| crystal | system | theory | remark | result |
|---|---|---|---|---|
| aqueous cleavage of the Si-B bond of Si(OH)3-BH3⁻ (a cluster model of boron-doped silicon) by F⁻ | dissociative mechanism, 3 additional explicit waters, etchant concentration 1 mol/L | ωB97M-V/SMD//B3LYP-D4 | this method missed its lab check; continuum solvation is poor at so high a charge | gas-phase electronic part of the Gibbs energy barrier at 25 °C 310.0 kJ/mol; continuum solvation part of the Gibbs energy barrier at 25 °C -226.9 kJ/mol; zero-point part of the Gibbs energy barrier at 25 °C 8.5 kJ/mol; thermal enthalpy part of the Gibbs energy barrier at 25 °C -7.4 kJ/mol; entropic (-TΔS) part of the Gibbs energy barrier at 25 °C 69.2 kJ/mol |
| aqueous cleavage of the Si-O bond of SiH2(SiH3)-OH (a cluster model of silicon) by F⁻ | 3 additional explicit H₂O, etchant at 1 mol L⁻¹, associative reaction path | ωB97M-V/SMD//B3LYP-D4 | this method missed its lab check; rough, as its top isn't a saddle | gas-phase electronic part of the Gibbs energy barrier at 25 °C 11.8 kJ/mol; continuum solvation part of the Gibbs energy barrier at 25 °C 21.5 kJ/mol; zero-point part of the Gibbs energy barrier at 25 °C 3.9 kJ/mol; thermal enthalpy part of the Gibbs energy barrier at 25 °C 0.8 kJ/mol |